Simulation summary

Within HSE06+D3, YHTe2 (P2_1/m, monoclinic) is found to have a volume of 30.3 Å3/atom.

Within DFT (PBEsol), BiBa4Te2Br (I4/mmm, tetragonal) is found to have a C13 of 7.58 GPa, a C33 of 62.49 GPa, a C44 of 9.68 GPa, a ν (Hill average) of 0.262, an aggregate compressional wave velocity V_P of 3.013 km/s and a speed of sound (shear waves, polycrystal) of 1.712 km/s.

Within DFT (r2SCAN), AlCuNi2 (I4/mmm, tetragonal) (-1% biaxial strain in the (001) plane) is found to have a lattice parameter a of 3.696 Å, a lattice parameter c of 6.554 Å, a ρ of 7.711 g cm⁻³, a ⟨d_NN⟩ of 2.470 Å, a shortest Al nearest-neighbour distance of 2.470 Å and a longest Al–neighbour distance in the first coordination sphere of 2.614 Å.

Within optPBE-vdW, GaCl2I (C2/m, monoclinic) (at 6 GPa) is found to have a lowest optical phonon frequency at Γ (imaginary shown as negative) of -32.23 cm-1.